[a calculation of effective masses (r2SCAN on HSE06's structure, without spin-orbit coupling)] BeHLi2Sb (R3m): hole mass in the lightest direction = 0.31 mₑ, hole mass in the heaviest direction = 1.95 mₑ, holes' distance to the next band at their edge = 0.06 eV, electrons' least distance to the next band, among the states near their edge = 0.85 eV, holes' least distance to the next band, among the states near their edge = 0.00 eV
[a calculation of effective masses (r2SCAN on HSE06's structure, without spin-orbit coupling)] Cu2O2Sr (I41/amd): hole mass in the lightest direction = 1.56 mₑ, hole mass in the heaviest direction = 5.15 mₑ, holes' distance to the next band at their edge = 0.00 eV, electrons' least distance to the next band, among the states near their edge = 0.00 eV, holes' least distance to the next band, among the states near their edge = 0.00 eV
[a calculation of effective masses (r2SCAN on HSE06's structure, without spin-orbit coupling)] cubic CaTiO3 (Pm-3m): hole mass in the lightest direction = 1.79 mₑ, hole mass in the heaviest direction = 1.79 mₑ, holes' distance to the next band at their edge = 0.00 eV, electrons' least distance to the next band, among the states near their edge = 0.00 eV, holes' least distance to the next band, among the states near their edge = 0.00 eV
[a calculation of effective masses (r2SCAN on HSE06's structure, without spin-orbit coupling)] CdCs2O2 (I4/mmm): hole mass in the lightest direction = 2.09 mₑ, hole mass in the heaviest direction = 2.32 mₑ, holes' distance to the next band at their edge = 0.18 eV, electrons' least distance to the next band, among the states near their edge = 1.82 eV, holes' least distance to the next band, among the states near their edge = 0.00 eV